Calculated properties

At the rev-vdW-DF2 level, the Mo(111) slab with a single Sb-for-Mo substitution at 2.5 Å depth shows a h_Sb above the clean-surface top atomic plane of -2.46 Å, an off-site relaxation distance of antimony of 0.01 Å, a nearest-neighbor Sb–Mo distance of 2.66 Å, an AIM atomic charge q_Sb of -0.23 e and a largest shift in a host atom's position of 0.19 Å.